Calculated properties

formula  space group  system  experiment  theory  remark  result
WAg  Pm-3m  under an applied pressure of 2 GPa  -  rev-vdW-DF2  -  N(E) within ~0.2 eV of E_F 1.246 states/eV per atom; mean magnitude of the group velocity on the Fermi surface 3.841 10⁵ m/s
InTe2  P-3m1  +2% biaxial strain in the (001) plane  -  PBE  -  N(E) within ~0.2 eV of E_F 0.581 states/eV per atom; energy relative to the unstrained structure 4.118 meV atom⁻¹; mean in-plane stress (negative in compression) 1.126 GPa
Fe3Co7  Amm2  -  -  PBEsol  -  N(E) within ~0.2 eV of E_F 1.261 states/eV per atom; near-E_F spin polarization -35.27 %; highest spin magnetic moment among all atomic sites 2.331 μ_B
Sn2PbSi  Pmm2  +2.25% strain along [010], no Poisson relaxation  -  PBEsol  -  N(E) within ~0.2 eV of E_F 0.126 states/eV per atom; energy relative to the unstrained structure 3.622 meV atom⁻¹; uniaxial stress (+ tensile, − compressive) 1.569 GPa
HfZr4CN4  Imm2  +0.75% shear, axes [100] and [001]  -  PBEsol  -  N(E) within ~0.2 eV of E_F 0.310 states/eV per atom; energy relative to the unstrained structure 0.475 meV atom⁻¹; τ 1.711 GPa
B4C2Sn  R3m  -  -  vdW-DF-cx  -  N(E) within ~0.2 eV of E_F 0.166 states/eV per atom
GeTa3C3Sn  R3m  -  -  TPSS  -  N(E) within ~0.2 eV of E_F 0.507 states/eV per atom
B2 PdMn  Pm-3m  -  PdMn (P4/mmm): ordered moment = 4.4 μB (for Mn, neutron diffraction)  PBEsol  not the ground state  N(E) within ~0.2 eV of E_F 0.585 states/eV per atom; near-E_F spin polarization -55.25 %; elastic tensor component C11 147.1 GPa; elastic tensor component C12 156.5 GPa; elastic tensor component C44 93.44 GPa; highest spin magnetic moment among all atomic sites 3.871 μ_B
PbCNi3  Pm-3m  -  -  r2SCAN  -  N(E) within ~0.2 eV of E_F 0.632 states/eV per atom
hexagonal dinickel silicide  -  -  -  r2SCAN  -  N(E) within ~0.2 eV of E_F 0.555 states/eV per atom
RuCuAl2  Cmme  +2.4% uniaxial strain parallel to [100]  -  r2SCAN  -  N(E) within ~0.2 eV of E_F 0.493 states/eV per atom; energy relative to the unstrained structure 7.348 meV atom⁻¹; uniaxial stress (+ tensile, − compressive) 7.108 GPa
Co2PtNiSi4  Pm  -1.5% biaxial strain in the (001) plane  -  WC  -  N(E) within ~0.2 eV of E_F 0.258 states/eV per atom
Zr2N  P4_2/mnm  +3.6% strain along [001], no Poisson relaxation  -  optB88-vdW  -  N(E) within ~0.2 eV of E_F 0.547 states/eV per atom
B2 ScPt  Pm-3m  -  -  optB86b-vdW  doubtful  N(E) within ~0.2 eV of E_F 0.571 states/eV per atom; mean magnitude of the group velocity on the Fermi surface 7.772 10⁵ m/s
Mn4GaAlC2  P-6m2  -  -  PBE  -  N(E) within ~0.2 eV of E_F 0.599 states/eV per atom; near-E_F spin polarization -15.59 %; highest spin magnetic moment among all atomic sites 1.816 μ_B
WP2  Cmc21  +1.12% shear strain between [100] and [010]  -  PBEsol  -  N(E) within ~0.2 eV of E_F 0.181 states/eV per atom; energy relative to the unstrained structure 0.764 meV atom⁻¹; τ 1.517 GPa